{"formula": "interstitial N at the (112)[1-10] symmetric tilt grain boundary in θ-CuAl2", "case": "one solute atom per 0.83 nm²", "xc": "DFT (r2SCAN)", "remark": "not checked against measurements; the fracture surfaces are metastable", "change in Griffith work of interfacial separation per solute atom (Rice-Wang, negative if embrittling), solute at the energetically preferred site on either fracture surface [eV]": -0.11, "change in work of separation per area, solute in the most favourable surface site on either side of the fracture [J/m²]": -0.02, "free surface segregation energy E_seg (bulk CuAl2 interstitial reference, solute in its lowest-energy site on either fracture surface, exothermic negative) [eV]": -0.05}